First-principles data

Compound  System  Theory  Remark  Result
nitrogen on the silicon site near the SiO2/silicon(001) interface  1.5 Å into the Si from interface 2, at a site bonded to 2 O + 2 Si  r2SCAN  one site in one model; a nearby site is lower; a lower state of another sort isn't counted; includes a wider rearrangement of the stack; its rebonding leaves an atom further out short of a bond; the same calculation in HSE06 missed its lab check  effective correlation energy U (charge 0) 0.46 eV; effective correlation energy U (charge -1) 3.33 eV; effective correlation energy U (charge -2) -2.36 eV
an O vacancy near the interface of orthorhombic Hf0.5Zr0.5O2(100) on amorphous Al2O3  5.1 Å into the amorphous Al2O3 from interface 1, at a site bonded to 3 Al  HISS  one site in one model; a nearby site is lower; a lower state of another sort isn't counted; a lower structure may be missing; the same calculation in HSE06 missed its lab check  effective correlation energy U (charge +1) -0.01 eV
a Ga vacancy near the interface of SiO2 on the polar faces of GaN  0.6 Å into the GaN from interface 1, the Ga face, (0001), of GaN against SiO2, at a site bonded to 3 N + 1 O  HISS  one site in one model; includes a wider rearrangement of the stack; the carrier is trapped on other atoms nearby; not converged with the cell's size; the same calculation in HSE06 missed its lab check  effective correlation energy U (charge +3) 1.67 eV; effective correlation energy U (charge +2) -0.82 eV
extra O atom at an interstitial site near the amorphous ZrO2/amorphous Al2O3 interface  4.9 Å into the amorphous Al2O3 from interface 1, bonded to 2 Al + 1 O at charge +2, bonded to 4 Al at charge -2  HISS  one site in one model; not converged with the cell's size; the same calculation in HSE06 missed its lab check  effective correlation energy U (charge +1) 1.02 eV
interstitial O near the interface of amorphous SiO2 on amorphous InGaZnO4 (model 2)  6.3 Å into the amorphous InGaZnO4 from interface 2, bonded to 1 Ga + 1 In + 1 Zn at charge +2, bonded to 1 Ga + 1 In + 1 Zn at charge -2  r2SCAN  one site in one model; the defect moves or rebonds away from this site; its depth differs with its charge; the same calculation in HSE06 missed its lab check  effective correlation energy U (charge 0) 0.75 eV
Sn_Zn point defect close to the interface of amorphous Al2O3 on amorphous InGaZn4O7  0.3 Å into the amorphous Al2O3 from interface 2, at a site bonded to 3 O  HSE06  one site in one model; this method missed its lab check  effective correlation energy U (charge +1) -0.41 eV
vacancy on the C sublattice near the nitrided SiO2/4H-SiC interface on the polar faces  0.8 Å into the 4H-SiC from interface 2, the C face, (000-1), of 4H-SiC against nitrided SiO2, at a site bonded to 1 O + 3 Si  r2SCAN  one site in one model; the same calculation in HSE06 missed its lab check  effective correlation energy U (charge 0) 2.42 eV; effective correlation energy U (charge -1) 0.15 eV
extra O atom at an interstitial site near the amorphous HfO2/amorphous InGa3Zn2O8 interface  0.1 Å into the amorphous HfO2 from interface 2, bonded to 1 In + 2 O at charge +2, bonded to 2 Ga + 1 In + 1 Zn at charge -2  HISS  one site in one model; the defect moves or rebonds away from this site; the same calculation in HSE06 missed its lab check  effective correlation energy U (charge -1) -1.53 eV
P vacancy near the Al2O3/In-terminated InP(001) interface  2.0 Å into the InP from interface 1, the upper cation-terminated (001) face of InP against Al2O3, at a site bonded to 4 In  TASK  one site in one model; includes a wider rearrangement of the stack; not converged with the cell's size; a charge may be bound only by the small cell; the same calculation in HSE06 missed its lab check  effective correlation energy U (charge 0) 0.22 eV
O interstitial in low-density amorphous InGaZnO4 (5.53 g/cm³)  at a site where it rests at charge 0 as a peroxide ion, with O bonded to Ga at 1.87 Å, Zn at 1.95 Å, and O bonded to Zn at 1.96 Å, Zn at 2.19 Å  HISS  a learned potential made the glass; not checked against measurements, and a related check on crystals missed; a single hole may be bound too weakly; one site in one model; includes a lasting rearrangement of the glass  effective correlation energy U -0.30 eV
interstitial O near the interface of HfO2/SiO2 on Si(110)  1.1 Å into the amorphous SiO2 from interface 1, the upper (110) face of Si against SiO2, bonded to 2 Si at charge 0, bonded to 2 Si at charge -2  HISS  one site in one model; its rebonding leaves an atom further out short of a bond; the defect moves or rebonds away from this site; the same calculation in HSE06 missed its lab check  effective correlation energy U (charge -1) -4.37 eV
a Ge vacancy near the interface of SiO2 on Si0.5Ge0.5(001) strained to Si  9.1 Å into the Si0.5Ge0.5 from interface 2, at a site bonded to 2 Ge + 2 Si  r2SCAN  one site in one model; the same calculation in HSE06 missed its lab check  effective correlation energy U (charge +1) 0.21 eV
V_Si near the interface of a pseudomorphic Ge film on Si(001)  7.5 Å into the Si from interface 1, at a site bonded to 4 Si  r2SCAN  one site in one model; the same calculation in HSE06 missed its lab check  effective correlation energy U (charge -1) 0.10 eV
Al vacancy near the interface of Si3N4 on the polar faces of Al0.25Ga0.75N  5.8 Å into the Al0.25Ga0.75N from interface 1, the metal face, (0001), of Al0.25Ga0.75N against Si3N4, at a site bonded to 4 N  HSE06  one site in one model; the defect moves or rebonds away from this site; a broken-symmetry spin state; this method missed its lab check  effective correlation energy U (charge +2) -0.45 eV; effective correlation energy U (charge +1) 0.04 eV
In on P's site near the interface of pseudomorphic In0.5Ga0.5As on InP(001)  5.2 Å into the InP from interface 1, at a site bonded to 4 In  HISS  one site in one model; the same calculation in HSE06 missed its lab check  effective correlation energy U (charge 0) 0.35 eV; effective correlation energy U (charge -1) 0.42 eV
O vacancy near the interface of orthorhombic HfO2(100) on amorphous SiO2  0.3 Å into the orthorhombic HfO2 from interface 1, at a site bonded to 2 Hf + 1 Si  HSE06  one site in one model; includes a wider rearrangement of the stack; this method missed its lab check  effective correlation energy U (charge +1) -1.82 eV; effective correlation energy U (charge 0) 2.18 eV
As vacancy near the interface of Al2O3 on an As-terminated GaAs(001) surface  9.4 Å into the GaAs from interface 1, the upper As-terminated (001) face of GaAs against Al2O3, at a site bonded to 4 Ga  TASK  one site in one model; the same calculation in HSE06 missed its lab check  effective correlation energy U (charge +2) -0.48 eV; effective correlation energy U (charge +1) 1.23 eV; effective correlation energy U (charge 0) -0.30 eV
near-interface V_Al in a pseudomorphic Al0.25Ga0.75N/GaN(0001) heterostructure  6.1 Å into the Al0.25Ga0.75N from interface 2, the N face, (000-1), of GaN against Al0.25Ga0.75N, at a site bonded to 4 N  HISS  one site in one model; not converged with the cell's size; the same calculation in HSE06 missed its lab check  effective correlation energy U (charge -2) 0.35 eV
H interstitial near the Al2SiO5/GaN(0001) interface  2.8 Å into the amorphous Al2SiO5 from interface 2, the N face, (000-1), of GaN against Al2SiO5, bonded to 1 O at charge +1, bonded to 1 Al at charge -1  HSE06  one site in one model; its depth differs with its charge; this method missed its lab check  effective correlation energy U (charge 0) -4.12 eV
V_Ga near the SiO2/Al0.25Ga0.75N interface on the polar faces of Al0.25Ga0.75N  1.2 Å into the Al0.25Ga0.75N from interface 2, the N face, (000-1), of Al0.25Ga0.75N against SiO2, at a site bonded to 4 N  HISS  one site in one model; includes a wider rearrangement of the stack; not converged with the cell's size; the same calculation in HSE06 missed its lab check  effective correlation energy U (charge +1) 0.31 eV
W at the Hf site near the interface of a-HfO2 on ML WS2  5.7 Å into the amorphous HfO2 from interface 1, at a site bonded to 6 O  HSE06+D3(BJ)  one site in one model; this method missed its lab check  effective correlation energy U (charge +1) 0.70 eV
W at the Hf site near the interface of a-HfO2 on ML WSe2  2.7 Å into the amorphous HfO2 from interface 1, at a site bonded to 7 O  HISS  one site in one model; includes a wider rearrangement of the stack; not converged with the cell's size; the same calculation in HSE06 missed its lab check  effective correlation energy U (charge 0) 1.01 eV; effective correlation energy U (charge -1) 0.25 eV
self-trapped holes (a peroxide at charge +2) in amorphous In-Ga oxide (In:Ga = 1:5)  on atoms within a few Å of an O site at the top of the valence band, originally bonded to Ga at 1.85 Å, Ga at 1.90 Å, In at 2.23 Å  HSE06 (relaxed in HSE06)  a learned potential made the glass; not checked against measurements, and a related check on crystals missed; one site in one model  effective correlation energy U -0.58 eV
near-interfacial V_Si center in a Si4O5N2-on-Si(001) stack  0.6 Å into the Si from interface 2, at a site bonded to 2 O + 2 Si  HISS  one site in one model; a nearby site is lower; a lower state of another sort isn't counted; the defect moves or rebonds away from this site; includes a wider rearrangement of the stack; its rebonding leaves an atom further out short of a bond; the same calculation in HSE06 missed its lab check  effective correlation energy U (charge -1) 0.07 eV